DFT-PBEsol gives the 180° domain wall on (010) in polar orthorhombic (Pca21) ZrO2 (with the tetragonal pattern kept and the polar layers shifted by half a cell, at -1% biaxial strain across the polar axis) (remark: not checked against measurements) a wall energy of 279.1 mJ/m², a domain-wall migration barrier for a one-step shift of the whole wall, with O staying in its cation tetrahedron of 40.4 mJ/m² and a change in polarization across the wall, with oxygen staying in its cation tetrahedron of 115.4 μC cm⁻². DFT-r2SCAN gives the 180° domain wall on (010) in polar orthorhombic (Pca21) HfO2 (with the tetragonal pattern kept and the polar layers in register) (remark: not checked against measurements) a wall energy of 387 mJ/m², a barrier for the whole wall to move one step with oxygen crossing the cation plane of 572.1 mJ/m² and a polarization difference across the wall, with oxygen crossing the cation plane of 138.7 μC cm⁻². DFT-r2SCAN gives a 180° ferroelectric domain wall lying in the (31-40) plane of wurtzite GaP (IDB*-type boundary kinked every 3½ cells, advancing by displacement of its kinks, biaxially strained by -3% in the plane normal to the polar axis) (remark: not checked against measurements) a wall energy of 336.9 mJ/m², a ΔE‡ for a one-step displacement of the whole domain wall, per wall area of 168.2 mJ/m² and a difference in polarization between the domains on either side of the wall of 199.8 μC cm⁻². DFT-r2SCAN predicts that a 180° ferroelectric domain wall lying in the (10-10) plane of wurtzite ZnO (IDB*, zigzag orientation, biaxial strain ε = +3% in the plane normal to [0001]) (remark: not checked against measurements) has a wall energy of 133.3 mJ/m², a ΔE‡ for a one-step displacement of the whole domain wall, per wall area of 145.0 mJ/m² and a difference in polarization between the domains on either side of the wall of 144.0 μC cm⁻². r2SCAN on r2SCAN+rVV10 geometries gives the 180° domain wall on (10-10) in wurtzite Al0.500Sc0.500N (the zigzag inversion boundary IDB*, one random arrangement of 216 sites) (remark: not checked against measurements) a wall energy of 133 mJ/m² and a mean E_b for domain wall motion by one step, wall kept flat of 139 mJ/m². HSE06 on r2SCAN+rVV10 geometries predicts that the (010) 180° DW in polar Pca21-phase Hf0.5Zr0.5O2 (with the tetragonal pattern reversed and the polar layers in register, which is locally Pbca, cations ordered in planes that alternate along a) (remark: not checked against measurements) has a wall energy of -9.7 mJ/m² and a barrier for the whole wall to move one step with oxygen crossing the cation plane of 246.0 mJ/m². HSE06 on r2SCAN+rVV10 geometries predicts that the 180° domain wall on (11-20) in wurtzite SiC (the armchair inversion boundary) (remark: not checked against measurements) has a wall energy of 553.5 mJ/m² and a ΔE‡ for a one-step displacement of the whole domain wall, per wall area of 595.9 mJ/m². r2SCAN on r2SCAN+rVV10 geometries predicts that a 180° ferroelectric domain wall lying in the (10-10) plane of wurtzite Al0.926Mg0.037Ti0.037N (IDB* zigzag wall, one random alloy configuration, 216-site supercell) (remark: not checked against measurements) has a wall energy of 224 mJ/m² and a mean E_b for domain wall motion by one step, wall kept flat of 481 mJ/m².